Computed values

r²SCAN+D3(BJ)-ATM+SOC gives an ultrathin sheet of hexagonal ordered InSe0.5S0.5 in P6_3mc (1 monolayer) an electron band mass of 0.23 mₑ. rMGGAC gives Rb2PdBrCl2I in Amm2 (remark: doubtful) an electron band mass of 0.97 mₑ.